Simulation summary

| Formula | Case | Theory | Remark | Initial-state ΔBE(Zn 1s) vs. the Zn mean in the defect-free film [eV] | Zn 1s BE shift (initial state only, same atom, defective minus pristine) [eV] |
|---|---|---|---|---|---|
| low-density amorphous structure of InGaZnO<sub>4</sub> at 5.53 grams per cubic centimetre | Zn atom (bonded to 3 O; 3.79 Å from the defect) at interstitial H (charge -1; as H on metal; nearest metals Ga at 1.6 Å, Zn at 1.7 Å, Ga at 3.1 Å, Ga at 3.1 Å and Ga at 3.1 Å) | r2SCAN | not checked against measurements; a learned potential made the glass; usually not the lowest form at this charge; without the cell's charged background, about 0.2 eV higher per unit of positive charge; with the core hole its sign may differ | 0.91 | -0.20 |